First-principles data

Q: What does DFT-HSE06 give for a V_Mg center in MgO (magnesium oxide) (charge +2, spin 2, about D4h symmetry, nucleus: Mg with 6 O at 2.07 to 2.14 Å, 2.14 Å from the atom with the most spin, mean of 8 alike) (remark: HSE06, which gave the structure, may spread the hole too far)?
A: The ²⁵Mg NQCC is 2.70 MHz, the η is 0.08, the atomic spin population (Voronoi partitioning) is -0.007 electrons, the integrated s spin density inside the atomic PAW sphere is -0.001 electrons, the p-projected spin magnetization within the atom's PAW sphere is -0.002 electrons and the d-projected spin magnetization within the atom's PAW sphere is -0.001 electrons.